DFT results

With r2SCAN+rVV10, we obtain for the barium lanthanum silver selenide Ba2LaAg5Se6 [C2/m] a magnetic moment per atom of 0.00 μB per atom.
Calculations on Pt with DFT-r2SCAN yield a magnetic moment per atom of 0.00 μB per atom.